Simulation summary

At the an independent-particle absorption spectrum (r2SCAN+U, shifted to HSE06's gap) level, Ni3MnO4 in #139 (gap: HSE06, wavelength: 589, thickness: 500) shows a computed height of the onset of absorption above the band gap of 0.56 eV, a refractive index at 589 nm of 2.26 and a birefringence at 589 nm of 0.076. At the r2SCAN+D4 level, TiAsTe4 in #36 shows a computed band gap of 0.00 eV. At the r2SCAN level, a (132) slab of Cd2ZnO3 in #44 shows a surface energy of 0.95 J/m². According to HSE06, Ca9Y2O12 in #12 has a computed least direct gap of 5.05 eV, a density of 3.64 g/cm³ and an energy above competing phases of 46 meV/atom.